## trigonal Ga₂BP₃ [P3m1], uniaxial [0001] strain of +2.4%, laterally clamped
GW (G₀W₀@HSE06) results
calculated Eg^dir: 2.014 eV

## VCr2Rh9 [P-3m1]
PBEsol+SOC results
DOS within ~0.4 eV of EF: 0.983 states/eV per atom
max. atomic spin moment ms: 1.905 μB
maximum absolute m_orb over all atomic sites: 0.016 μB

## rhombohedral YCrF₆ [R3̄], biaxially strained by -1.5% in the (0001) plane
r2SCAN results
cell volume per atom: 16.3 A^3/atom

## monoclinic ordered AlSi₀.₅Ge₀.₅P [Cm]
HSE06 results
cell volume per atom: 21.0 A^3/atom

## orthorhombic Cu₂CdSnS₂Te₂ [Fmm2], at a pressure of 1 GPa
r2SCAN results
lowest optical phonon frequency at Γ (imaginary shown as negative): 45.36 cm^-1

## tetragonal Sc₃Pd₂Mg [P4/mmm], at the lattice parameters of Sc₃Pd₂Zn
vdW-DF3-opt1 results
calculated energy band gap: 0.00 eV

## tetragonal Sc₂Hf₂BiSb [I4mm]
r2SCAN results
DOS within ~0.2 eV of EF: 0.883 states/eV per atom

## tetragonal GaAl₂As₃ [I4̄m2], biaxially strained by -1.2% in the (110) plane
r2SCAN results
ε⊥ (normal to the (110) plane): 1.094 %

## tetragonal AgZnPO₄ [I4̄], biaxially strained by +0.8% in the (001) plane
MS0 results
E_strain: 0.338 meV/atom
mean in-plane stress (negative in compression): 0.556 GPa

## tetragonal MoPt₂Al [P4/mmm]
HSE06 results
lowest optical phonon frequency at Γ (imaginary shown as negative): 80.11 cm^-1

## TiRhAl [P63/mmc]
HSE06 results
bulk modulus K: 176 GPa

## Ta2CN [P3m1]
r2SCAN+D3(BJ) results
heat of formation: -0.48 eV atom⁻¹

## triclinic Cs₃CuF₆ [P1̄], at a pressure of 2 GPa
PBEsol results
lowest optical phonon frequency at Γ (imaginary shown as negative): 39.14 cm^-1

## orthorhombic AgAuCuNbTe₄ [P222]
r2SCAN results
D_calc: 6.724 g cm⁻³
average nearest-neighbour interatomic distance: 2.632 Å
unit-cell parameter a: 6.053 Å
lattice parameter b: 6.195 Å
unit-cell parameter c: 6.399 Å
average Nb-site bond length (10 nearest neighbors): 2.941 Å

## orthorhombic Ba₃PbSbSe₂Br [Immm]
HSE06 results
remark: doubtful
calculated energy band gap: 0.35 eV

## monoclinic Cu₅In [C2/m], biaxially strained by -1.5% in the (001) plane
PBEsol results
remark: without LO-TO splitting
maximum zone-center phonon frequency (no LO-TO splitting): 239 cm^-1

## monoclinic Ag₂HgGeSe₃Te [Cm]
HISS results
cell volume per atom: 27.7 A^3/atom

## monoclinic Hf₃N₄ [C2/m]
r2SCAN results
heat of formation: -1.99 eV atom⁻¹

## B20 NiSi, uniaxial strain ∥ [001]: +2.4%
HSE06 results
lowest optical phonon frequency at Γ (imaginary shown as negative): 72.55 cm^-1

## rhombohedral LiRuBr₆ [R3̄]
TASK results
remark: not the ground state
max. atomic spin moment ms: 2.039 μB

## trigonal ScTlSnBr₆ [P312], uniaxial strain ∥ [11̄00]: -0.75%
SevenNet-l3i5 (machine-learned potential) results
E_strain: 0.054 meV/atom
uniaxial stress (+ tensile, − compressive): -0.058 GPa

## Ag2ZnTiTe4 [I-4]
rev-vdW-DF2 results
remark: doubtful: it includes the strain energy of another functional's geometry
heat of formation: -0.26 eV atom⁻¹

## hexagonal MoP [P6̄m2], biaxially strained by -1.5% in the (112̄0) plane
r2SCAN results
DOS within ~0.2 eV of EF: 0.381 states/eV per atom
average vF: 6.287 10⁵ m/s
E_strain: 9.879 meV/atom
mean in-plane stress (negative in compression): -7.445 GPa

## rhombohedral Ta₅Si [R3̄m]
OFR2 results
cell volume per atom: 17.4 A^3/atom